First-principles data

According to r2SCAN+rVV10, the etch step (*O)3Si(CH3) + HF(g) + NH3(g) → (*O)3SiF + CH4(g) + NH3(g) (HF replacing CH3, with NH3 as the proton's relay) on α-cristobalite SiO$_{2}$(101) with a surface Si-CH$_{3}$ density of 4.9 nm⁻² (in-plane cell area of 1.63 nm²) has a newly formed Si–F bond distance in the product state of 1.58 angstrom.